Q: What does HSE06 hybrid DFT give for trivalent Si center back-bonded to two Si atoms and one O atom near the Si(001)/Al2O3 interface (0.6 Å into the Si from interface 2, the lower (001) face of Si against Al2O3, total charge 0, reaction: Si• + HF → Si-F + H) (remark: one path at one site in one model; an end point may not be fully relaxed; not checked against measurements)?
A: The asymptotic reaction energy (separated reactants to separated products) is -0.11 eV.

Q: What does rev-vdW-DF2 give for an ordered monolayer of the carboxylic acid C13H26O2 (R-COOH → RCOO* + H*, R = dodecyl, H* on a surface anion) on unfunctionalized AlN(10-10) (2.59 molecules per square nanometre, with 2 in the computational cell) (remark: this kind of calculation missed its lab check; such tilts were far too large)?
A: The mean tilt angle θ of the tails relative to the surface normal is 62.5 degrees.